DFT results

- reaction SiBrI<sub>3</sub>* → SiBrI<sub>2</sub>* + I* on Si-terminated ZrSi<sub>2</sub>(021) (axes c < a < b): RPBE//rev-vdW-DF2 (remark: not checked against measurements; an adsorbed state has a lower form, perhaps behind a barrier) reaction energy relative to isolated adsorbed species, without coadsorbate interactions -1.67 eV
- elementary step SiH<sub>3</sub>Cl* → SiH<sub>3</sub>* + Cl* on NbSi<sub>2</sub>(10-12) (Si termination) with CH<sub>3</sub>O pre-adsorbed at 7.8 per nm², cell cross-section 1.53 nm^2: r2SCAN+rVV10//rev-vdW-DF2 (remark: the same calculation in rev-vdW-DF2 missed its lab check on clean surfaces' barriers; the surface itself rearranges; the layer rearranges into a higher form than its reference, and a lower one may exist; the saddle has no imaginary mode on a rigid slab; the barrier may be too low, as DFT didn't follow the whole path) reverse barrier referenced to the products adsorbed separately 1.51 eV